crystal	symmetry	case	method	remark	result
the gas-phase dissociation GeBrI2 → GeBrI + I	-	-	CCSD(T)//ωB97X-D3(BJ)	not checked against measurements	BDE at 0 K 0.91 eV
hydroxylated monoclinic HfO2(-111), with 2.3 terminal OH and 2.3 bridging OH per nm²	-	Cl atom (bonded to Al, and to Hf of the surface; one of 2 alike) of intact adsorbed AlCl3, coverage 0.76 per nm²	r²SCAN ΔSCF on r²SCAN+rVV10 geometries	its lab check passed, but had no case like this	Cl 2p3/2 binding energy (referenced to the vacuum level of the adsorbate-free surface, calibrated to one measured line) 203.82 eV
α-Al2O3	-	Zr replacing Al (ZrAl), charge -1, spin 1, about C3 symmetry, nucleus: Zr with 6 O at 2.12 to 2.23 Å, part of the defect and with the most spin	r²SCAN on HSE06 geometries	-	atomic spin population (Voronoi partitioning) 1.319 electrons
amorphous In-Ga-Zn oxide (In:Ga:Zn = 1:1:4)	-	Ga atom (bonded to 5 O; to 4 O without the defect; 4.00 Å from the defect) at an O vacancy (charge +2; the missing O was bonded to 1 In and 3 Zn; nearest metals In at 1.6 Å, Zn at 2.5 Å, Zn at 2.5 Å, Zn at 2.7 Å and Ga at 3.0 Å)	HSE06 on r²SCAN geometries	such values missed their lab check; a learned potential made the glass	⁷¹Ga NMR quadrupolar coupling parameter C_Q 13.9 MHz
one Nb atom filling a single Si vacancy in the uppermost plane of the Co/Si-terminated CoSi (100) facet	-	-	rev-vdW-DF2	this method missed its lab check on pure metals; the clean slab may be magnetic	E_f(Nb_Si) with respect to solid Nb and Si 1.01 eV
Ga-doped zinc-blende Al0.67Sc0.33N (8.33% of cations replaced)	-	fully relaxed, single Al28Sc16Ga4N48 SQS	HSE06 on r²SCAN+rVV10 geometries	this method missed its lab check	calculated bandgap (counting any defect levels) 4.07 eV
gas-phase ion-pair dissociation e⁻ + MoO2Cl2(AsH3) → MoOCl2(AsH3)⁺ + O⁻ + e⁻	-	-	ωB97M-V//ωB97X-D3(BJ)	not checked against measurements	thermochemical threshold at 0 K 11.37 eV
a-InGaZnO4 at a low density of 5.24 g/cm³	-	O atom (of a hydroxyl; neighbours Ga at 2.09 Å (which has 5 O), Ga at 2.10 Å (5 O), Zn at 2.15 Å (4 O); H at 0.968 Å; 0.97 Å from the defect) at interstitial H (charge +1; as a hydroxyl; nearest metals Ga at 2.4 Å, Ga at 2.5 Å, Ga at 2.5 Å, Ga at 2.6 Å and Zn at 2.8 Å)	DFT-r2SCAN	not checked against measurements; a learned potential made the glass; without the cell's charged background, about 0.2 eV higher per unit of positive charge; with the core hole its sign may differ	initial-state O 1s core-level binding energy shift relative to the O average in the defect-free film 1.03 eV; initial-state O 1s core-level shift (CLS) from the same atom's binding energy in the pristine structure 1.65 eV
substitutional Cl at the O site in a-InGaZnO with In:Ga:Zn = 2:3:1	-	charge -1, as a chloride ion, with two electrons trapped near it, with Cl bonded to In at 2.53 Å	DFT-r2SCAN	a learned potential made the glass; the ion has left its site, so it's more like an interstitial near a neutral vacancy	highest harmonic wavenumber of the defect with the host atoms frozen 234 cm-1; Bader charge q_Bader of that Cl -0.68 e
CoSi2	Fm-3m	free-standing 0.75 nm thick (110) film, 4 atomic layers, with 5 H atoms/nm² adsorbed in an ordered layer on the top face	DFT-r2SCAN	not checked against measurements	adsorption energy per H atom relative to ½ H2 (negative = bound, no ZPE) -0.38 eV
clean Ru(0001)	-	O atom (bonded to N) of intact adsorbed NO, adsorption density 0.99 nm⁻²	r²SCAN ΔSCF on r²SCAN+rVV10 geometries	-	O 1s BE (vs. E_F, one-point calibration to experiment) 530.20 eV
Al2Ca	Fd-3m	interstitial O	RPBE + defect scattering theory	not checked against measurements	dρ_0/dc (c → 0) 11.3 μΩ cm per at.%